Bi8Rh5(100) (P-1) by r²SCAN+rVV10 → vacuum work function 4.0 eV
PbNb2Ta9(001) (P4/nmm) by r2SCAN → vacuum work function 4.2 eV
B2 BeCu(210) by r2SCAN → vacuum work function 4.7 eV
AgSe(100) (Cmcm) by r2SCAN → vacuum work function 5.5 eV
kappa-AlCo3C(110) (Pm-3m) by r2SCAN → vacuum work function 4.5 eV
PbTlPt(100) (P4/mbm) by r²SCAN+rVV10 → vacuum work function 3.8 eV
ZrSc2B5(010) (Cmcm) by r2SCAN → vacuum work function 3.5 eV
GaPt2Si(11-1) (P21/m) by r2SCAN → vacuum work function 4.6 eV
VTiB3(010) (Cmcm) by PBEsol → vacuum work function 3.9 eV
Al2FeReTa2(110) (Cmcm) by r2SCAN → vacuum work function 4.1 eV
SnNiMn(130) (Cmcm) by r2SCAN → vacuum work function 4.5 eV
PrFeGe2 (P-1), (001) surface by r2SCAN → vacuum work function 4.4 eV
Zr2CO (I41/amd), (101) surface by r2SCAN → vacuum work function 2.3 eV
PbHfB(0001) (P-3m1) by r2SCAN → vacuum work function 4.6 eV
SnZr3B5(0001) (P-3m1) by r2SCAN → vacuum work function 4.9 eV
ZrNiB2 (Cmcm), (131) surface, no spin by r2SCAN → vacuum work function 4.3 eV
Cr2Ti3Ge3(11-22) (P63/mcm) by r2SCAN → vacuum work function 4.2 eV
Hg2Cu5Pd2(010) (Cmmm) by r2SCAN → vacuum work function 4.2 eV
ZrPt8Si4 (I4/mmm), (112) surface by r2SCAN → vacuum work function 5.0 eV
Ni2PaLaSi2(10-12) (P-3m1), NSP calculation by r2SCAN → vacuum work function 3.6 eV
PtNiTa(110) (I4mm), NSP calculation by r2SCAN → vacuum work function 4.9 eV
AuCs2(10-10) (P63/mmc) by r²SCAN+rVV10 → vacuum work function 1.8 eV
CoNb5(101) (Cmmm), NSP calculation by r2SCAN → vacuum work function 3.8 eV
Al8Ge(301) (I4/mmm) by r2SCAN → vacuum work function 4.1 eV